Simulation summary

chromium dihydride (CrH2) (space group R-3m) by HSE06+D3 (remark: the magnetic order is undecided) => net spin moment 1.24 μ_B/atom
ZnAl5As6 (space group P31m) by r²SCAN => net spin moment 0.00 μ_B/atom
Be1 Cr1 O7 P2 (space group P21) by r2SCAN+U (remark: the magnetic order is undecided) => net spin moment 0.36 μ_B/atom
CaB2O4 (space group Pbcn) by HSE06 => net spin moment 0.00 μ_B/atom